With r²SCAN+rVV10, we obtain for BiSn in Imm2 a Sn-5s N(E_F) per eV per Sn atom of 0.11, a Sn-5p N(E_F) per eV per Sn atom of 0.39, a Bi-6s N(E_F) per eV per Bi atom of 0.044 and a Bi-6p N(E_F) per eV per Bi atom of 0.49.

Calculations on Co₅GdP₃ in Pnma with r2SCAN yield a Gd-5d N(E_F) per eV per Gd atom of 0.28, a Gd-4f N(E_F) per eV per Gd atom of 0.026, a Co-3d N(E_F) per eV per Co atom of 0.50 and a P-3p N(E_F) per eV per P atom of 0.13.